Simulation summary

Al3Sc (Pm-3m), L12 structure, in hydrostatic tension | r²SCAN (remark: past the first instability in r2SCAN) | elastic strain energy per atom at an average linear strain of 12% 451.0 meV/atom | elastic strain energy per atom at an average linear strain of 14% 576.2 meV/atom | elastic strain energy per atom at an average linear strain of 16% 706.7 meV/atom | elastic strain energy per atom at an average linear strain of 18% 840.8 meV/atom | elastic strain energy per atom at an average linear strain of 20% 977.0 meV/atom